Calculated properties

With EAM (force field), we obtain for Ag3Au5 (Amm2) a bulk modulus B0 of 143 GPa.

With SevenNet-0+D3(BJ) (machine-learned potential), we obtain for W₄Se₅STe₂ (P1, No. 1) a bulk modulus B0 of 53 GPa.